DFT results

Calculations on the reaction SiCl2N(C(CH3)(NCH(CH3)2))(CH(CH3)2)* → SiClN(C(CH3)(NCH(CH3)2))(CH(CH3)2)* + Cl* on Co/Si-terminated CoSi2(110) with harmonic transition-state theory on rev-vdW-DF2 (remark: this method missed its lab check on barriers; the saddle has no imaginary mode on a rigid slab) yield a log10 of the forward rate constant in s⁻¹ (200 °C) of 10.2, a log10 of the forward rate constant in s⁻¹ (300 °C) of 10.7, a log10 of the forward rate constant in s⁻¹ (400 °C) of 11.1 and a log10 of the backward rate constant in s⁻¹ (300 °C, per site at unit coverages) of 8.1.

With HSE06//r2SCAN+rVV10, we obtain for the reaction OH(surface) + 1/2 Br2(g) → Br(surface) + 1/2 O2(g) + 1/2 H2(g) on reconstructed hydroxylated hexagonal La2O3(0001) (OH-terminated) with 10.0 OH/nm² replaced by Br (1.20 nm² slab cell) (remark: not checked against measurements; a rebuilt layer, which a real surface needn't reach) a mean reaction energy (from zero up to this coverage) of 1.20 eV.

Calculations on a Zr atom occupying an Al lattice site in sapphire (aluminum oxide) (ground-state structure at each charge state q) with DD-r2SCAN (remark: not checked against measurements) yield a relaxation volume (charge +1, Fermi level at the valence band top) of 10.4 Å³, a relaxation volume (charge +1, Fermi level at the conduction band bottom) of 18.4 Å³, a slope of the formation energy with tensile biaxial strain in the (001) plane (charge +1, Fermi level at the valence band top) of -246 meV/% and a slope of the formation energy with tensile strain under uniaxial stress along [100] (charge +1, Fermi level at the valence band top) of -87 meV/%.

Calculations on the gas-phase dissociation MoMeF4 → MoMeF3 + F with B2GP-PLYP-D3(BJ)//ωB97X-D3(BJ) (remark: not checked against measurements) yield a bond dissociation energy at 0 K of 4.10 eV.